formula; space group; theory; remark; mean magnitude of the group velocity on the Fermi surface [10⁵ m/s]
IrMoRhTa; Pmmm; OFR2; doubtful; 5.573
B2 YbZn; Pm-3m; r2SCAN meta-GGA; doubtful; 2.387